Simulation summary

crystal  system  functional  remark  result
a-InGaZnO4  O atom (bonded to 1 In, 1 Ga and 1 Zn; 1.90 Å from the defect) at interstitial H (charge -1; as a hydroxyl; nearest metals Ga at 2.3 Å, Ga at 2.4 Å, Zn at 2.4 Å, In at 2.6 Å and Zn at 2.7 Å)  r2SCAN meta-GGA  not checked against measurements; a learned potential made the glass; it may ionize in a larger cell; metals trap two of the electrons, and in HSE06 such forms are almost never as stable as charge +1; includes a lasting rearrangement of the glass; without the cell's charged background, about 0.2 eV higher per unit of positive charge; with the core hole its sign may differ  initial-state O 1s core-level shift (CLS) from the mean O binding energy in the defect-free film 0.26 eV; initial-state O 1s core-level binding energy shift relative to the same atom in the defect-free structure 0.21 eV
a-SiO2 with a surface OH coverage of 4.1 per nm²  reaction [C4H7O2]* + Mo(CO)6 → [C4H7O2]Mo(CO)5* + CO at a full inhibitor layer of butanoic acid (bound by nPrCOOH + OH* → C4H7O2* + H2O; 3.4 per nm²), less one molecule per cell,, 1.45 nm² supercell  r²SCAN+rVV10  not checked against measurements; a higher saddle may lie on the way; an unconfirmed saddle; one patch of a glass that a learned potential made; the slab has a lower form  TS energy relative to separated reactants 0.56 eV; barrier height measured from the adsorbed state 1.27 eV